Simulation summary

Formula	Space group	Case	Theory	Remark	Result
Ni	Fm-3m	Mg substituting for Ni, 1 in 27	DFT-PBEsol	-	DOS near E_F (about ±0.4 eV) 1.467 states/eV per atom; spin polarization around the Fermi energy -63.00 %; total magnetic moment per cell 15.56 μ_B; largest local spin magnetic moment μ_spin 0.666 μ_B
Chevrel phase CaMo6Se8	-	P at the Se position (next to 1 Ca and 3 Mo), 1 in every 16 substituted	DFT-r2SCAN	-	DOS near E_F (about ±0.4 eV) 0.411 states/eV per atom
Ba2S	P4/nmm	neutral S interstitial, 24-atom cell	DFT-r2SCAN	-	DOS near E_F (about ±0.4 eV) 0.724 states/eV per atom
In2Ga3Sb5	F222	Sn substituting for Sb (next to 4 Ga and 2 Sb), 1 in 15	MS0	-	DOS near E_F (about ±0.4 eV) 0.410 states/eV per atom
FeAl	Pm-3m	Pt substituting for Fe, 12.5% Pt	DFT-PBEsol	-	DOS near E_F (about ±0.4 eV) 0.941 states/eV per atom; spin polarization around the Fermi energy -54.89 %; total magnetic moment per cell 4.253 μ_B; largest local spin magnetic moment μ_spin 0.733 μ_B
orthorhombic In5Al	Fmmm	-	BEEF-vdW	-	DOS near E_F (about ±0.4 eV) 0.464 states/eV per atom
orthorhombic Fe2Pt5Ge	Pbam	Al at the Ge position, 1 in every 4 substituted	DFT-HSE06	-	DOS near E_F (about ±0.4 eV) 0.210 states/eV per atom; total magnetic moment per cell 0.000 μ_B; largest local spin magnetic moment μ_spin 3.606 μ_B
monoclinic Zr3NbSi4C8	Pm	neutral Zr on the Si site (site 4 of 4), 32-atom simulation cell	OFR2	doubtful: the average over energy may be far from the value at the Fermi level itself, and can even change the other way	DOS near E_F (about ±0.4 eV) 0.221 states/eV per atom
orthorhombic Ru3GaAl2	Cmmm	neutral Ru-site vacancy (next to 6 Al and 2 Ga), 24-atom simulation cell	r2SCAN+SOC	-	DOS near E_F (about ±0.4 eV) 0.715 states/eV per atom
CaPt3PdB	P6/mmm	neutral Pt-on-Pd antisite, 36-atom cell	optB88-vdW	-	DOS near E_F (about ±0.4 eV) 0.452 states/eV per atom
La4BiAs2Se	P2/m	-	DFT-PBEsol	-	DOS near E_F (about ±0.4 eV) 0.324 states/eV per atom
Mo5RuIrAl	Pmm2	neutral Ir-on-Ru antisite, 32-atom cell	DFT-HSE06	-	DOS near E_F (about ±0.4 eV) 0.437 states/eV per atom
BaPd2Al5	Immm	neutral Ba vacancy, 32-atom cell	DFT-PBEsol	-	DOS near E_F (about ±0.4 eV) 0.383 states/eV per atom
rhombohedral lanthanum cobaltite	R-3c	-	DFT-PBEsol	-	DOS near E_F (about ±0.4 eV) 0.696 states/eV per atom
HfNb2V3N6	P3m1	-	r2SCAN+rVV10	-	DOS near E_F (about ±0.4 eV) 0.345 states/eV per atom
tetragonal Pt2CuAl	P4/mmm	In at the Cu position, 1 in every 8 substituted	r2SCAN+D3(BJ)-ATM	-	DOS near E_F (about ±0.4 eV) 0.211 states/eV per atom
tetragonal Hf2ZrIr9	P4/mmm	Pd at the Ir position (site 3 of 4), 5.56% Pd doping	DFT-HSE06	-	DOS near E_F (about ±0.4 eV) 0.480 states/eV per atom
tetragonal LaSc2Zn	P4/mmm	neutral Zn-site vacancy, 32-atom simulation cell	DFT-HSE06	-	DOS near E_F (about ±0.4 eV) 0.945 states/eV per atom
trigonal Zr6CuGa2	P31m	Sn at the Ga position, 1 in every 12 substituted	HSEsol	doubtful: the cells may differ in a second way, such as a distortion that only some of them made, so their differences needn't come from the stated change	DOS near E_F (about ±0.4 eV) 0.746 states/eV per atom
trigonal TiV2MoN4	P3m1	neutral Ti on the vanadium site (site 2 of 2), 32-atom simulation cell	DFT-r2SCAN	-	DOS near E_F (about ±0.4 eV) 0.430 states/eV per atom
tetragonal W2RhCo	I4/mmm	Zr at the W position, 1 in every 16 substituted	r2SCAN+SOC	-	DOS near E_F (about ±0.4 eV) 0.611 states/eV per atom
tetragonal MgY2AlN	P4/mmm	C at the N position, 1 in every 8 substituted	DFT (LDA)	-	DOS near E_F (about ±0.4 eV) 0.347 states/eV per atom
orthorhombic Pd7Ag5	Pmm2	Li at the Pd position (site 1 of 5), 1 in every 21 substituted	DFT-PBEsol	-	DOS near E_F (about ±0.4 eV) 0.750 states/eV per atom
Au4InSn2	Pbam	Pt substituting for Au (next to 2 Au, 2 In and 3 Sn), 1 in 16	DFT-PBEsol	doubtful	DOS near E_F (about ±0.4 eV) 0.328 states/eV per atom
Ta2RuSi2	C2/m	Zr substituting for Ta (10-fold site), 1 in 12	DFT-r2SCAN	-	DOS near E_F (about ±0.4 eV) 0.443 states/eV per atom
rhombohedral Ti2In2N	R-3m	neutral N self-interstitial, 35-atom simulation cell	r2SCAN+D3(BJ)-ATM	-	DOS near E_F (about ±0.4 eV) 0.457 states/eV per atom
rhombohedral Fe2CoPd3Ni2	R3m	Li at the Ni position (next to 3 Fe, 6 Ni and 3 Pd), 25% Li doping	DFT-r2SCAN	-	DOS near E_F (about ±0.4 eV) 0.843 states/eV per atom; spin polarization around the Fermi energy -62.28 %; total magnetic moment per cell 19.41 μ_B; largest local spin magnetic moment μ_spin 3.075 μ_B
orthorhombic Sr2Pd4Zn5	Fmmm	neutral Zn-site vacancy (site 3 of 3), 33-atom simulation cell	DFT-PBEsol	-	DOS near E_F (about ±0.4 eV) 0.330 states/eV per atom
Pd2NiZn	Fm-3m	-	DFT-PBEsol	-	DOS near E_F (about ±0.4 eV) 1.249 states/eV per atom; spin polarization around the Fermi energy -44.87 %; largest local spin magnetic moment μ_spin 0.489 μ_B
orthorhombic Y2Au3Ga4Al	C222	Zn at the Ga position (site 3 of 3), 1 in every 12 substituted	vdW-DF3-opt2	-	DOS near E_F (about ±0.4 eV) 0.394 states/eV per atom
rhombohedral In3Se4	R-3m	Sr at the In position (3-fold site), 1 in every 12 substituted	r2SCAN+D3(BJ)	doubtful	DOS near E_F (about ±0.4 eV) 0.176 states/eV per atom
trigonal Co2PdNi	P3m1	-	DFT-PBEsol	doubtful: the average over energy may be far from the value at the Fermi level itself, and can even change the other way	DOS near E_F (about ±0.4 eV) 1.115 states/eV per atom